According to AM05, HgZnSe2 (P3m1) (-0.8% biaxial strain in the (10-10) plane) has a calculated energy gap of 0.0 eV.